DFT results

Task: estimate the r²SCAN result for the Mössbauer hyperfine parameters of 193Ir in PtIrNiTa [I-4m2].
Answer: Ir quadrupole splitting 0.70 mm/s, EFG tensor eigenvalue Vzz for Ir 4.53 ×10²¹ V/m² and EFG asymmetry parameter η at the Ir site 0.00

Q: What does r²SCAN give for the Mössbauer hyperfine parameters of 197Au in ZnAuZr [P-6m2]?
A: The Au quadrupole splitting is 2.78 mm/s, the EFG tensor eigenvalue Vzz for Au is 26.3 ×10²¹ V/m² and the EFG asymmetry parameter η at the Au site is 0.00.

Q: What does r²SCAN give for the Mössbauer hyperfine parameters of 193Ir in IrCo3Sc4 [Pmmm]?
A: The Ir quadrupole splitting is -1.12 mm/s, the EFG tensor eigenvalue Vzz for Ir is -7.19 ×10²¹ V/m² and the EFG asymmetry parameter η at the Ir site is 0.20.

Q: What does r²SCAN give for the 197Au Mössbauer spectrum of KAuO2 [Pmmm]?
A: The Au quadrupole splitting is -1.19 mm/s, the EFG tensor eigenvalue Vzz for Au is -11.2 ×10²¹ V/m² and the EFG asymmetry parameter η at the Au site is 0.06.

Q: What does r²SCAN give for the Mössbauer hyperfine parameters of 197Au in Sn3AuSr3 [C2/m]?
A: The Au quadrupole splitting is 2.21 mm/s, the EFG tensor eigenvalue Vzz for Au is 20.7 ×10²¹ V/m² and the EFG asymmetry parameter η at the Au site is 0.19.

Q: What does r²SCAN give for the Mössbauer hyperfine parameters of 193Ir in LiIrS2O8 [C2/m]?
A: The Ir quadrupole splitting is 0.90 mm/s, the EFG tensor eigenvalue Vzz for Ir is 5.29 ×10²¹ V/m² and the EFG asymmetry parameter η at the Ir site is 0.82.

Q: What does r²SCAN give for the Mössbauer hyperfine parameters of 193Ir in IrAlSrO6 [P312]?
A: The Ir quadrupole splitting is 1.72 mm/s, the EFG tensor eigenvalue Vzz for Ir is 10.1 ×10²¹ V/m² and the EFG asymmetry parameter η at the Ir site is 0.80.

Task: estimate the r²SCAN result for the Mössbauer hyperfine parameters of 193Ir in IrSi2 [Cmce].
Answer: Ir quadrupole splitting -0.72 mm/s, EFG tensor eigenvalue Vzz for Ir -4.60 ×10²¹ V/m² and EFG asymmetry parameter η at the Ir site 0.31

Task: estimate the r²SCAN result for the 193Ir Mössbauer spectrum of SrIrGa [C2/m].
Answer: Ir quadrupole splitting -0.41 mm/s, EFG tensor eigenvalue Vzz for Ir -2.61 ×10²¹ V/m² and EFG asymmetry parameter η at the Ir site 0.31

Task: estimate the r²SCAN result for the Mössbauer hyperfine parameters of 193Ir in ZnIr2W [P4/mmm].
Answer: Ir quadrupole splitting 2.33 mm/s, EFG tensor eigenvalue Vzz for Ir 15.1 ×10²¹ V/m² and EFG asymmetry parameter η at the Ir site 0.00

Task: estimate the r²SCAN result for the Mössbauer hyperfine parameters of 197Au in SnAuPd6 [P4/mmm].
Answer: Au quadrupole splitting 0.25 mm/s, EFG tensor eigenvalue Vzz for Au 2.40 ×10²¹ V/m² and EFG asymmetry parameter η at the Au site 0.00

Q: What does r²SCAN give for the 197Au Mössbauer spectrum of PdPt2Au [R-3m]?
A: The Au quadrupole splitting is -0.02 mm/s, the EFG tensor eigenvalue Vzz for Au is -0.148 ×10²¹ V/m² and the EFG asymmetry parameter η at the Au site is 0.00.

Task: estimate the r2SCAN+rVV10 result for the Mössbauer hyperfine parameters of 193Ir in IrY7Br12 [R-3].
Answer: Ir quadrupole splitting -0.19 mm/s, EFG tensor eigenvalue Vzz for Ir -1.21 ×10²¹ V/m² and EFG asymmetry parameter η at the Ir site 0.00

Q: What does r²SCAN give for the 197Au Mössbauer spectrum of CoAuSn4 [P4/mmm]?
A: The Au quadrupole splitting is 0.00 mm/s, the EFG tensor eigenvalue Vzz for Au is -0.01 ×10²¹ V/m² and the EFG asymmetry parameter η at the Au site is 0.00.

Q: What does r²SCAN give for the 193Ir Mössbauer spectrum of La2Ir2Ga [Immm]?
A: The Ir quadrupole splitting is 6.03 mm/s, the EFG tensor eigenvalue Vzz for Ir is 36.3 ×10²¹ V/m² and the EFG asymmetry parameter η at the Ir site is 0.70.

Task: estimate the r²SCAN result for the Mössbauer hyperfine parameters of 197Au in AuPd3P8 [R-3].
Answer: Au quadrupole splitting -0.10 mm/s, EFG tensor eigenvalue Vzz for Au -0.95 ×10²¹ V/m² and EFG asymmetry parameter η at the Au site 0.00

Task: estimate the r²SCAN result for the Mössbauer hyperfine parameters of 193Ir in IrRhCa2O6 [C2/m].
Answer: Ir quadrupole splitting -0.51 mm/s, EFG tensor eigenvalue Vzz for Ir -3.04 ×10²¹ V/m² and EFG asymmetry parameter η at the Ir site 0.69

Task: estimate the r²SCAN result for the Mössbauer hyperfine parameters of 193Ir in IrFeMn2 [I-4m2].
Answer: Ir quadrupole splitting 0.85 mm/s, EFG tensor eigenvalue Vzz for Ir 5.53 ×10²¹ V/m² and EFG asymmetry parameter η at the Ir site 0.00

Task: estimate the r²SCAN result for the Mössbauer hyperfine parameters of 193Ir in In2IrBa6 [P21/c].
Answer: Ir quadrupole splitting -0.50 mm/s, EFG tensor eigenvalue Vzz for Ir -2.96 ×10²¹ V/m² and EFG asymmetry parameter η at the Ir site 0.75

Q: What does r²SCAN give for the Mössbauer hyperfine parameters of 193Ir in IrBa3KO6 [R-3c]?
A: The Ir quadrupole splitting is 3.61 mm/s, the EFG tensor eigenvalue Vzz for Ir is 23.2 ×10²¹ V/m² and the EFG asymmetry parameter η at the Ir site is 0.21.

Q: What does r²SCAN give for the 193Ir Mössbauer spectrum of CaV2Ir2 [I4/mmm]?
A: The Ir quadrupole splitting is -3.94 mm/s, the EFG tensor eigenvalue Vzz for Ir is -25.6 ×10²¹ V/m² and the EFG asymmetry parameter η at the Ir site is 0.00.

Task: estimate the r²SCAN result for the 193Ir Mössbauer spectrum of Rh4Ir4Pt [I4/mmm].
Answer: Ir quadrupole splitting -0.36 mm/s, EFG tensor eigenvalue Vzz for Ir -2.33 ×10²¹ V/m² and EFG asymmetry parameter η at the Ir site 0.06

Q: What does r²SCAN give for the Mössbauer hyperfine parameters of 193Ir in IrAuSe4 [P2/m]?
A: The Ir quadrupole splitting is 1.11 mm/s, the EFG tensor eigenvalue Vzz for Ir is 7.11 ×10²¹ V/m² and the EFG asymmetry parameter η at the Ir site is 0.28.

Task: estimate the r²SCAN result for the Mössbauer hyperfine parameters of 197Au in Ga8Au2Pd [C2/m].
Answer: Au quadrupole splitting 0.78 mm/s, EFG tensor eigenvalue Vzz for Au 6.35 ×10²¹ V/m² and EFG asymmetry parameter η at the Au site 0.99